Computed values

Q: What does B2GP-PLYP-D3(BJ)//ωB97X-D3(BJ) give for the gas-phase dissociation GeH2(py) → GeH(py) + H (py: pyridine) (remark: not checked against measurements)?
A: The bond cleavage energy at 0 K is 2.85 eV.

Q: What does B2GP-PLYP-D3(BJ)//ωB97X-D3(BJ) give for the dissociation of AlH(SiH₃) into Al(SiH₃) and H in the gas phase (remark: not checked against measurements)?
A: The bond cleavage energy at 0 K is 2.13 eV.